Q: What does r²SCAN+SOC give for Cs2CaZn2Se2S2 in C2/m?
A: The electron band mass is 0.30 mₑ.

Q: What does r²SCAN give for Ir5Rh4(100) in I4/mmm (film 16.1 angstroms in thickness)?
A: The surface energy γ is 2.8 J m-2.